Simulation summary

PET-MAD-S 1.6 (machine-learned potential) gives Ti3SnN2 in P6_3/mmc a lowest zone-centre optic mode frequency (negative when imaginary) of 59.24 cm^-1.